{"compound": "Mg3WN4", "space_group": "Pmn21", "system": "conduction-band electrons", "method": "r²SCAN+SOC", "thermopower at 300 K for a doping level of 1e+18 cm⁻³ [uV/K]": -724, "thermopower at 300 K for a doping level of 1e+19 cm⁻³ [uV/K]": -526, "thermopower at 300 K for a doping level of 1e+20 cm⁻³ [uV/K]": -334, "thermopower at 300 K for a doping level of 1e+21 cm⁻³ [uV/K]": -168}